1. Zr3NbO8 (No. 215): DFT (LDA) atomic volume 10.6 Å³/atom
2. Y4FeRuNi2 (I4/mmm): PET-OMat-S (machine-learned potential) atomic volume 19.2 Å³/atom